r²SCAN+rVV10 run on pristine W(110), reaction HfCp(NMe2)3 → C11H22HfN3* + H* (by C-H scission; HfCp(NMe2)3 = (cyclopentadienyl)tris(dimethylamido)hafnium) at a full inhibitor layer of isopropanol (bound by iPrOH → C3H7O* + ½ H2; 4.0 per nm²), simulation cell cross-section 1.48 nm² finished: TS bond length of the reacting C–H pair = 1.76 Å, TS bond length of the reacting H–W pair = 1.88 Å, TS bond length of the reacting C–W pair = 2.60 Å
r²SCAN+rVV10 run on bare Ru(0001), reaction Ru(EtCp)2 → C14H17Ru* + H* (by C-H scission; Ru(EtCp)2 = bis(ethylcyclopentadienyl)ruthenium) at a full inhibitor layer of 1,3-dimethylimidazol-2-ylidene (bound by IMe → C5H7N2* + ½ H2; 3.8 per nm²), less one molecule per cell,, 1.57 nm² cell finished: TS bond length of the reacting C–H pair = 1.49 Å, TS bond length of the reacting H–Ru pair = 1.69 Å, TS bond length of the reacting C–Ru pair = 2.20 Å
r²SCAN+rVV10 run on pristine Cu(111), reaction Hf(NMe2)4 → C8H23HfN4* + H* (by C-H scission; Hf(NMe2)4 = tetrakis(dimethylamido)hafnium) at a full inhibitor layer of pyridine (bound by pyridine → C5H4N* + ½ H2; 4.7 per nm²), simulation cell cross-section 1.48 nm² (remark: the inhibitors move aside, over an unknown barrier) finished: TS bond length of the reacting C–H pair = 1.92 Å, TS bond length of the reacting H–Cu pair = 1.73 Å, TS bond length of the reacting C–Cu pair = 3.40 Å